Formula, Space group, System, Theory, Remark, Result
4H-silicon carbide, -, "C_i–F_i pair, 4H polytype, charge -2, spin 1/2, about Cs symmetry, nucleus: Si with 4 C at 1.80 to 1.93 Å and 1 F at 1.91 Å, 1.8 Å from the atom with the most spin, mean of 2 alike", PBEsol on HSE06 geometries, the isotropic part lacks core polarization, A_iso(²⁹Si) -32.8 MHz; ²⁹Si anisotropic hyperfine parameter b (with A∥ = a + 2b) -3.16 MHz
gas-phase reaction TaCl4(OH) → TaCl3(OH) + Cl, -, -, r²SCAN-D4//PBE0-D3(BJ), -, bond dissociation enthalpy (BDE) at 298 K 383.7 kJ mol⁻¹
hydroxylated m-ZrO2(-111) with 4.5 × 10¹⁴ bridging OH/cm², -, "reaction [C4H9S]* + Ru(tmm)(CO)3 → [C4H9S]Ru(tmm)(CO)2* + CO (Ru(tmm)(CO)3 = tricarbonyl(trimethylenemethane)ruthenium) at a full inhibitor layer of butanethiol (bound by BuSH + OH* → C4H9S* + H2O; 3.0 per nm²), less one molecule per cell,, surface cell area 1.33 nm², p = 10 Pa", transition-state theory on optB88-vdW//r²SCAN+rVV10, not checked against measurements; an unconfirmed saddle; with estimated vibrations, "log10 of the site-normalized net reaction rate in s⁻¹ at 150 °C, with competing channels neglected -6.7; log10 of the site-normalized net reaction rate in s⁻¹ at 250 °C, with competing channels neglected -5.6; log10 of the site-normalized net reaction rate in s⁻¹ at 350 °C, with competing channels neglected -4.8"
O2* on mixed Ru/Si-terminated RuSi(110) (CsCl structure), -, -, optB88-vdW//rev-vdW-DF2, the same calculation in rev-vdW-DF2 missed its lab check, chemisorption or physisorption energy (negative if bound) -1.65 eV; reaction energy of formation from gaseous H2O and gaseous H2 3.12 eV
amorphous form of InGaZnO4, -, "O atom (bonded to 2 In and 1 Ga; 3.91 Å from the defect) at an O vacancy holding two H (charge 0; as two H on metals; the missing O was bonded to 2 In, 1 Ga and 1 Zn; nearest metals Ga at 2.1 Å, In at 2.2 Å, Zn at 2.3 Å, In at 2.5 Å and Zn at 3.2 Å)", LAK on r²SCAN geometries, "such values missed their lab check; a learned potential made the glass; the sign means little, as η is near 1", ¹⁷O QCC (C_Q) 3.49 MHz
theta-alumina, C2/m, "v_Al–v_O pair, charge 0, spin 1/2, on the Al site with 4 O at a mean 1.77 Å and the O site with 3 Al at a mean 1.83 Å, about Cs symmetry, nucleus: Al with 6 O at 1.88 to 1.96 Å, part of the defect, 3.6 Å from the atom with the most spin", r²SCAN on HSE06 geometries, -, e²qQ/h of ²⁷Al 6.12 MHz; local spin population from Voronoi analysis -0.001 electrons
CO adsorption on GaN(0001) covered by NH2 on 0.75 and NH3 on 0.25 of the top Ga atoms, -, "molecular adsorption, coverage 0.95 nm⁻²", r²SCAN+rVV10, the slab has an unscreened polarization field, shortest adsorbate-surface C(ads)···H(surf) contact (non-bonded) 2.73 Å; maximum change in C–O bond length upon adsorption 0.001 Å
the gas-phase reaction Ga(NEtMe)3 → Ga(NEtMe)2 + NEtMe, -, -, PBE0-D3(BJ), -, "R(Ga-N_LG) in the reactant, LG = leaving group 1.830 Å; Σ(Wiberg-Mayer bond orders) to the leaving ligand 0.90; relaxed force constant of the bond that breaks 321 N/m; Σq_Bader over the atoms of the leaving ligand, reactant state -0.56 e; De to unrelaxed fragments 310 kJ mol⁻¹"
bare Mo(110), -, "C atom (in C4F4; bonded to 2 F and C, and to Mo of the surface) of reacted hexafluorobutadiene (split into C4F4 (on Mo) and 2 × F (on Mo)), coverage 0.89 per nm²", RPBE ΔSCF on r²SCAN+rVV10 geometries, "its lab check passed, but had no case like this; other products may be lower", C 1s XPS peak position on a Fermi-referenced binding-energy scale calibrated with one measured line 287.04 eV
conversion of adsorbed Ir(CH2CHCH2)2 and adsorbed oxygen into adsorbed Ir(CH2CHCH2) and adsorbed CH2CH(CH2)O on Ir(211), -, -, harmonic transition-state theory on optB88-vdW//rev-vdW-DF2, "the same calculation in rev-vdW-DF2 missed its lab check on barriers; only an estimate, as no saddle converged", "log10 of the forward rate constant in site⁻¹ s⁻¹ at 200 °C and unit coverages -13.0; log10 of the forward rate constant in site⁻¹ s⁻¹ at 300 °C and unit coverages -8.3; log10 of the forward rate constant in site⁻¹ s⁻¹ at 400 °C and unit coverages -5.0; log10 of the reverse rate constant in s⁻¹ at 300 °C, per site at unit coverages -0.6"
β-silicon nitride, -, "Pt_Si, charge -3, spin 1/2, about C1 symmetry, nucleus: N with 3 Si at 1.72 to 1.77 Å, 4.77 Å from the atom with the most spin", DFT-HSE06, -, net p-electron spin within the atom's projector augmented-wave sphere 0.008 electrons
β-phase ZrF4(100), -, "reaction Zr(THF)* + THF(g) → Zr(THF)2* at a top Zr atom (originally bonded to 6 F), periodic surface cell, 1.54 nm² in area", rev-vdW-DF2//r²SCAN+rVV10, not checked against measurements, reaction energy of the ligand's uptake -0.79 eV
gaseous AlMe3(NH3), -, name: amminetrimethylaluminium, binary-encounter-Bethe (BEB) theory on Hartree-Fock orbitals with an ωB97M-V threshold, not checked against measurements, total ionisation cross section σ_ion for 70 eV electrons 16.0 Å²; total ionisation cross section σ_ion for 100 eV electrons 15.3 Å²; total ionisation cross section σ_ion for 200 eV electrons 11.8 Å²; total ionisation cross section σ_ion for 500 eV electrons 6.76 Å²; total ionisation cross section σ_ion for 1000 eV electrons 4.06 Å²
electron-induced dipolar dissociation of gaseous BCl2(OH2) into Cl⁻ and BCl(OH2)⁺, -, -, r²SCAN-D4//ωB97X-D3(BJ), not checked against measurements, thermochemical reaction threshold ΔE(0 K) 7.49 eV
amorphous AlOF, -, "top Al atom (originally bonded to 4 F and 2 O) carrying 1 HCOO (the surface has 1 F fewer), in a rebuilt form of the surface, 1.39 nm² cell", r²SCAN+rVV10, one site of one small amorphous model, "Al Bader charge 2.63 e; combined Bader charge of the ligands -0.85 e; outward displacement of the Al atom -0.02 Å; d_min(Al–surface) 1.78 Å; Nb(Al–surface), remaining 5"
fifth intermediate in the aqueous cleavage of the Si-N bond of Si(NH2)3-NH2 (a cluster model of silicon nitride) by HF with acetic acid, -, "3 further explicit waters, etchant at 1 mol/L, its parts already together, associative path; at this point: adduct", ωB97M-V/SMD//B3LYP-D4, -, Wiberg index of the scissile Si–N bond to the leaving group 0.47; IAO atomic charge at the Si centre 1.78 e; IAO charge on the leaving N -0.76 e
vacant O site near the junction of Si4O5N2 with the (001) surface of Si, -, "z = 0.6 Å into a-Si4O5N2 (z = 0 at interface 1), bonding neighbors: 2 Si", TASK, one site in one model; the same calculation in HSE06 missed its lab check, effective U for charge state +1 -0.50 eV; effective U for charge state 0 2.28 eV; effective U for charge state -1 0.61 eV
dissociation of adsorbed SiBr2I2 into SiBr2I* and I* on Si-terminated NbSi2(10-12), -, -, harmonic transition-state theory on RPBE//rev-vdW-DF2, -, "log10 of the reverse rate constant in s⁻¹ at 300 °C, per site at unit coverages 0.6; common logarithm of the reaction probability per molecule striking the surface from the gas at 300 °C -8.3"
WC-type tantalum nitride, -, Pd_Ta, DFT-PBEsol, not checked against measurements, "lowest principal elastic dipole moment (positive sign: defect expands the lattice) -4.4 eV; intermediate eigenvalue of the elastic dipole tensor (positive for lattice expansion) 4.8 eV; elastic dipole tensor, max. principal value (> 0 for expansion) 4.8 eV"
"wz-AlN with Sc on 25% of all cation sites, added plane by plane to adjacent (0001) layers", -, "fully relaxed Al36Sc12N48 supercell, single-domain", DFT-PBEsol, -, "piezoelectric coefficient d33 8.2 pm/V; piezoelectric coefficient d31 -3.4 pm/V; piezoelectric coefficient d15 -6.7 pm/V; effective piezoelectric coefficient d33,f of a clamped film along c 5.34 pm/V"
the second transition state in the aqueous oxidation of the In-As bond of In(OH)2(H2O)-AsH2 (a cluster model of InAs) by HO2⁻, -, "3 further explicit waters, etchant at 1 mol/L, multistep oxidation; at this point: In-As breaks", ωB97M-V/SMD//B3LYP-D4, -, Wiberg index of the scissile In–As bond to the leaving group 0.32; IAO atomic charge at the In centre 1.47 e; IAO charge on the leaving As 0.68 e
Cu2O(100) with 5.6 bridging OH per nm² (a model of copper's native oxide), -, "reaction C4H9S* + H2 → BuSH + H* at a full inhibitor layer of butanethiol (bound by BuSH + OH* → C4H9S* + H2O; 5.6 per nm²), 1.43 nm² cell, gas at 10 Pa", transition-state theory on optB88-vdW//r²SCAN+rVV10, r2SCAN+rVV10 missed its lab check on layers' densities and losses; a higher saddle may lie on the way, "log10 of the site-normalized net reaction rate in s⁻¹ at 150 °C, with competing channels neglected -18.0; log10 of the site-normalized net reaction rate in s⁻¹ at 250 °C, with competing channels neglected -14.0; log10 of the site-normalized net reaction rate in s⁻¹ at 350 °C, with competing channels neglected -11.2; log10 of the site-normalized net reaction rate in s⁻¹ at 450 °C, with competing channels neglected -9.2"
"(Lu, Ta)-codoped t-ZrO2 (P42/nmc) with dopants on 3.12% and 3.12% of cation sites, respectively", -, "σ = 0, single SQS configuration, Zr30LuTaO64", DFT-PBEsol, not checked against measurements, ⟨ε∞⟩ 5.57
NH3 + SiCl(SiH3)3 → HCl + Si(NH2)(SiH3)3 (in water), -, "purely implicit solvation in pure water, undissociated molecules at 1 M", ωB97M-V/C-PCM//B3LYP-D4, checked against only a few measurements, Gibbs free energy of reaction at 25 °C 55.8 kJ mol⁻¹
hydrogenated a-SiCN containing 21 atom % H (Si46N32C26H28 supercell), -, "reaction Si-H + NH3 → Si-NH2 + H2 of one molecule with one Si-H bond, attack at Si with 1 H, 1 N and 2 C nearest neighbors, breaking a typical 1.49 Å bond to H, itself attached to 1 Si", PBE0-D3(BJ) on r²SCAN+rVV10 geometries, not checked against measurements; the glass is a bond-switching model; other bonds change too; this glass's gap and easiest reactions may be those of defects, energy of the pre-reaction complex relative to the gas-phase molecule and the bare glass 0.08 eV
gas-phase reaction Ca(OMe)2 → Ca(OMe) + OMe, -, -, a collision-limit estimate on PBE0-D3(BJ), not checked against measurements, upper limit of log10 k∞ (k∞ in s⁻¹) at 200 °C -23.6; upper limit of log10 k∞ (k∞ in s⁻¹) at 300 °C -16.4; upper limit of log10 k∞ (k∞ in s⁻¹) at 400 °C -11.3
bare W(110) surface, -, "reaction ZrCp(NMe2)3 → C11H22N3Zr* + H* (by C-H scission; ZrCp(NMe2)3 = (cyclopentadienyl)tris(dimethylamido)zirconium) at a full inhibitor layer of aniline (bound by aniline → C6H6N* + ½ H2; 2.0 per nm²), surface cell area 1.48 nm², p = 10 Pa", transition-state theory on r²SCAN+rVV10, not checked against measurements; with estimated vibrations, common logarithm of the rate coefficient for the reverse process (per second) at 250 °C 5.7; log10 of the reactive sticking probability at 250 °C -5.0
CH3OH(ads) → CH3O(ads) + H(ads) on Al-terminated θ-phase CuAl2(001), -, -, r²SCAN+rVV10//rev-vdW-DF2, the same calculation in rev-vdW-DF2 missed its lab check, "ETS − EIS, with the adsorbed reactant as initial state 0.34 eV; transition-state energy relative to the gas-phase reactant -0.56 eV"
Na adatom on free-standing 1L 1H-TaS2 with one V_Ta point defect, -, -, rev-vdW-DF2, not checked against measurements, through-plane migration barrier across the sheet from the landing site 0.78 eV
electron-induced dipolar dissociation of gaseous TaH2F2 into H⁻ and TaHF2⁺, -, -, r²SCAN-D4//ωB97X-D3(BJ), not checked against measurements, thermochemical reaction threshold ΔE(0 K) 10.42 eV
gas-phase reaction Rh(Me-amd)3 + H2 → RhH(Me-amd)2 + HMe-amd, -, "Me-amd: N,N'-dimethylacetamidinato", r²SCAN-D4//PBE0-D3(BJ), not checked against measurements, ΔH(298 K) of reaction 48.3 kJ mol⁻¹
ZrTiTe4, P2/m, "r2SCAN structure, axes b < c < a", r²SCAN + Boltzmann transport with a constant mean free path, "this method missed its lab check; without dispersion, so weakly bound layers or chains may lie too far apart; so anisotropic that a polycrystal's value can lie far from the mean", "ordinary ⟨RH⟩ (295 K, B → 0, orientation average) -36.0 ×10⁻¹⁰ m³/C"